{"compound": "a Ga vacancy near the interface of Al2O3 on In0.5Ga0.5As(110)", "system": "1.0 Å into the In0.5Ga0.5As from interface 1, the upper (110) face of In0.5Ga0.5As against Al2O3, at a site bonded to 3 As + 1 O", "method": "DFT-HSE06", "remark": "one site in one model; the defect moves or rebonds away from this site; includes a wider rearrangement of the stack; not converged with the cell's size; this method missed its lab check", "thermodynamic charge-state transition energy (+1/-1) from the valence band top of In0.5Ga0.5As [eV]": 0.27, "trap level (+1/-1) below E_C of In0.5Ga0.5As [eV]": 0.25, "ε(+1/-1) − E_VBM, a-Al2O3 [eV]": 4.36, "energy from the +1/-1 transition level up to the amorphous Al2O3 CBM [eV]": 1.07}
{"compound": "missing indium atom near the interface of In0.5Ga0.5As coherently grown on InP(001)", "system": "0.8 Å deep in InP from interface 1, site coordinated by 2 As and 2 P", "method": "HISS", "remark": "one site in one model; a metastable level in HSE06; the defect moves or rebonds away from this site; the same calculation in HSE06 missed its lab check", "thermodynamic charge-state transition energy (+3/+2) from the valence band top of In0.5Ga0.5As [eV]": 0.41}
{"compound": "missing arsenic atom near the interface of In0.5Al0.5As coherently grown on In0.5Ga0.5As(001)", "system": "5.1 Å deep in In0.5Al0.5As from interface 1, site coordinated by 2 Al and 2 In", "method": "HISS", "remark": "one site in one model; one charge is only metastable; the same calculation in HSE06 missed its lab check", "thermodynamic charge-state transition energy (+1/0) from the valence band top of In0.5Ga0.5As [eV]": 1.08, "thermodynamic charge-state transition energy (+1/-1) from the valence band top of In0.5Ga0.5As [eV]": 1.04, "thermodynamic charge-state transition energy (0/-1) from the valence band top of In0.5Ga0.5As [eV]": 0.99}